TbPuPBr2 (space group P3m1)
functional: r2SCAN+rVV10
L*: 49
color coordinate a*: -1
colour coordinate b*: -10
chroma (C*_ab): 10

Ba2SrPt9 (space group R-3m)
functional: r²SCAN
L*: 80
color coordinate a*: 1
colour coordinate b*: 4
chroma (C*_ab): 5

Y2Ga2Sn (space group P4/mbm)
functional: r²SCAN
L*: 79
color coordinate a*: -1
colour coordinate b*: 0.00
chroma (C*_ab): 1

SrPtAl (space group P4/nmm)
functional: r²SCAN
L*: 84
color coordinate a*: -2
colour coordinate b*: 7
chroma (C*_ab): 7

CaRh3 (space group C2/m)
functional: r²SCAN
L*: 86
color coordinate a*: -1
colour coordinate b*: 4
chroma (C*_ab): 4

Zr4Co3Al16 (space group P4/mmm)
functional: r²SCAN
L*: 76
color coordinate a*: 2
colour coordinate b*: 2
chroma (C*_ab): 3

Mg3NbRh4 (space group I4/mmm)
functional: r²SCAN
L*: 78
color coordinate a*: 0.00
colour coordinate b*: 1
chroma (C*_ab): 1

Pt8Al2Si (space group C2/m)
functional: r²SCAN
L*: 80
color coordinate a*: -1
colour coordinate b*: 4
chroma (C*_ab): 4

Sr2Ag3Zn (space group Fmmm)
functional: r²SCAN
L*: 85
color coordinate a*: -4
colour coordinate b*: -1
chroma (C*_ab): 5

ScZr2Ir4Zn (space group R-3m)
functional: r²SCAN
L*: 72
color coordinate a*: 3
colour coordinate b*: 2
chroma (C*_ab): 3

K2Ag (space group P6/mmm)
functional: r²SCAN
L*: 81
color coordinate a*: -3
colour coordinate b*: 4
chroma (C*_ab): 5

SrRhZn3 (space group P4/nmm)
functional: r²SCAN
L*: 82
color coordinate a*: -2
colour coordinate b*: 10
chroma (C*_ab): 10

Ti3Ni2Zn3 (space group P-62m)
functional: r²SCAN
L*: 80
color coordinate a*: 0.00
colour coordinate b*: 5
chroma (C*_ab): 5

rock-salt LuBi (space group Fm-3m)
functional: r2SCAN+rVV10
L*: 72
color coordinate a*: 0.00
colour coordinate b*: 1
chroma (C*_ab): 1

Y5RhAu2 (space group Pbam)
functional: r²SCAN
L*: 75
color coordinate a*: 1
colour coordinate b*: 10
chroma (C*_ab): 10

BaCaGa (space group P4/nmm)
functional: r²SCAN
L*: 74
color coordinate a*: 4
colour coordinate b*: -1
chroma (C*_ab): 4

tetragonal Ru2Sn3
functional: r²SCAN
L*: 75
color coordinate a*: 0.00
colour coordinate b*: 2
chroma (C*_ab): 2

Sc3RhPtGa3Ge (space group P-6)
functional: r²SCAN
L*: 77
color coordinate a*: 0.00
colour coordinate b*: 3
chroma (C*_ab): 3

Li2Pt (space group P6/mmm)
functional: r²SCAN
L*: 80
color coordinate a*: -2
colour coordinate b*: -1
chroma (C*_ab): 2

LiMgPtGe (space group F-43m)
functional: r²SCAN
L*: 53
color coordinate a*: 37
colour coordinate b*: -17
chroma (C*_ab): 41

Ca2Ir3AlSi4 (space group P-4m2)
functional: r²SCAN
L*: 79
color coordinate a*: 4
colour coordinate b*: 16
chroma (C*_ab): 16

YScCuIn (space group F-43m)
functional: r²SCAN
L*: 71
color coordinate a*: 6
colour coordinate b*: 2
chroma (C*_ab): 6

Sc4Zr5 (space group I4/mmm)
functional: r²SCAN
L*: 78
color coordinate a*: 4
colour coordinate b*: 2
chroma (C*_ab): 5

YRuAl (space group Pnma)
functional: r²SCAN
L*: 82
color coordinate a*: 0.00
colour coordinate b*: -4
chroma (C*_ab): 4